Calculated properties

## Zn2V2O7 (P-1)
HSE06 hybrid DFT results
calculated band gap: 3.67 eV

## L10 CrPt
r2SCAN meta-GGA results
volume: 14.3 Å³/atom

## TeS (P212121)
r2SCAN+rVV10 results
electrons per atom (filled shells, Te 5s): 1.9
band centre from the valence band top (filled shells, Te 5s): -11.19 eV
electrons per atom (filled shells, Te 5p): 3.7
band centre from the valence band top (filled shells, Te 5p): -3.18 eV
electrons per atom (filled shells, S 3p): 4.4
band centre from the valence band top (filled shells, S 3p): -3.32 eV

## Ba2Ti7O16 (R-3)
r2SCAN meta-GGA results
electron mass (in the ab plane): 9.6 m_e
electron mass (along c): 4.7 m_e

## CoMn2S4 (C2/m)
r2SCAN meta-GGA results
magnetic moment: 0.71 μB/atom

## MnCoGa (I4mm)
r2SCAN meta-GGA results
log moment slope with log volume: 0.29
hydrostatic bulk modulus: 155 GPa

## CsYW2O8 (P-3m1)
r2SCAN meta-GGA results
field gradient Vzz (W): 3.62 ×10²¹ V/m²
field gradient's asymmetry (W): 0.00

## Li4Mg2HgGa (P-4m2)
r2SCAN meta-GGA results
reflectance (450 nm): 62 %
reflectance (550 nm): 29 %
reflectance (633 nm): 63 %
reflectance (650 nm): 71 %